Computed values

1. BaMg$_{9}$Al$_{3}$ (space group C2/m, no. 12): r²SCAN+SOC density of states within about 0.4 eV of the Fermi level 0.389 states/eV per atom